[PBEsol on rescaled r²SCAN geometries] trigonal W2C (ditungsten carbide) [P-31m], interstitial F atom, HF and H2 partial pressures of 1 bar each, compound formation neglected (remark: not checked against measurements): log10 of the equilibrium concentration of dissolved F in atoms per host atom at 100 °C = -47.4, log10 of the equilibrium concentration of dissolved F in atoms per host atom at 400 °C = -28.3, log10 of the equilibrium concentration of dissolved F in atoms per host atom at 800 °C = -19.4